DFT results

According to BEEF-vdW, V3Si [P4/mmm, no. 123] has a computed band gap of 0.0 eV. Experimentally, V3Si (phase not stated) has a band gap of 0 eV (a metal, no gap).